crystal	case	functional	remark	result
monoclinic hafnium oxide	Ca-on-Hf substitution adjacent to a W-on-Hf substitution (CaHf–WHf), charge +1, spin 1/2, about C1 symmetry, nucleus: Hf with 7 O at 2.05 to 2.26 Å, 3.78 Å from the atom with the most spin	DD-PBE0 on HSE06 geometries	this charge is never the stable one; the isotropic part lacks core polarization	Hf-177 isotropic HFCC -3.24 MHz; dipolar ¹⁷⁷Hf hyperfine coupling constant T (A∥ = a_iso + 2T) 0.05 MHz
an O dangling bond (backed by two Hf) near the interface of amorphous HfO2 on monolayer WSe2	1.5 Å into the amorphous HfO2 from interface 1, total charge 0, reaction: O-H + H′2 → O-H′ + HH′	RPBE	one path at one site in one model; HSE06 and r2SCAN have different tops; r2SCAN's zero-point terms may not suit the hybrids; not checked against measurements	transition-state energy ETS referenced to the isolated neutral passivated dangling bond and H₂(g) 3.88 eV